Au₃Ni₄ in C2/m, ISPIN = 1
functional: LDA (VWN)
remark: doubtful: it includes the strain energy of another functional's geometry
ΔE relative to the ferromagnetic (FM) start: -8.28 meV per Ni atom

CsNiO2 in Cmcm, no spin
functional: DFT (PBEsol)
ΔE relative to the ferromagnetic (FM) start: 41.89 meV per Ni atom

Pt₇Ni in Fm3̄m, ferromagnetic (001) planes stacked antiferromagnetically
functional: BEEF-vdW
remark: doubtful: it includes the strain energy of another functional's geometry
ΔE relative to the ferromagnetic (FM) start: 28.04 meV per Ni atom